- Li$_4$Co$_3$OF$_8$ (space group Cm, no. 8), -2% biaxial strain in the (100) plane: WC magnetic moment per atom 0.56 Bohr magnetons per atom
- AsSbSTe2, sheet, -1% biaxial strain in its plane: GGA-PBE ionization potential 4.84 eV
- FeCo$_3$ (space group P$\bar{6}$m2, no. 187): GGA-PBE N(E) within ~0.2 eV of E$_F$ 0.990 states/eV per atom, Fermi-surface average of v$_F$ 2.686 10⁵ m/s, spin polarisation of the electronic states near the Fermi level -63.17 %, largest atomic spin magnetic moment 2.439 μ_B, Drude plasma energy ħω_p averaged over directions 5.444 eV, Drude ħω_p (ab-plane component) 5.684 eV
- CaZrCd$_4$Sb$_4$ (space group P2/m, no. 10): GGA-PBEsol lattice parameter a 6.999 angstrom, unit-cell edge length b 5.056 angstrom, unit-cell edge length c 7.451 angstrom, density 6.727 g/cm3, average nearest-neighbor distance ⟨d$_{NN}$⟩ 2.919 angstrom, β angle of the conventional unit cell 91.27 degrees
- TiTaSi$_2$ (space group P$\bar{6}$m2, no. 187), -3.6% biaxial strain in the (010) plane, other dimensions held: GGA-PBEsol average nearest-neighbor distance ⟨d$_{NN}$⟩ 2.566 angstrom, shortest Ta nearest-neighbour distance 2.620 angstrom, longest Ta–neighbour distance in the first coordination sphere 2.914 angstrom
- Cs$_2$RbI$_3$ (space group I4/mmm, no. 139), +1.5% uniaxial strain along [001]: GGA-PBE E$_{strain}$ 0.735 meV per atom, uniaxial stress σ (positive in tension) 0.257 GPa
- CdCaH2F2 (space group Cmmm): vdW-DF-C09 harmonic average of the effective mass of holes over crystal directions 1.998 m_e
- InAgBr$_2$ (space group R3m, no. 160), at 2 GPa: GGA-PBEsol relative change in volume ΔV/V$_0$ -15.00 %
- Y$_3$GaO$_6$ (space group R3, no. 146): SevenNet-0 (machine-learned potential) heat of formation -3.08 eV/atom
- Ta$_3$Nb$_3$Si$_4$ (space group Amm2, no. 38): MACE-MPA-0 (machine-learned potential) K$_0$ 233 GPa
- TiWCo$_3$Al$_3$ (space group R$\bar{3}$m, no. 166): r²SCAN heat of formation -0.17 eV/atom
- ZnSnS$_3$ (space group R3c, no. 161): PBE+D3(BJ) density 4.653 g/cm3, average nearest-neighbor distance ⟨d$_{NN}$⟩ 2.444 angstrom, lattice parameter a 6.363 angstrom, unit-cell edge length c 17.12 angstrom, d$_{min}$(Sn–any atom) 2.512 angstrom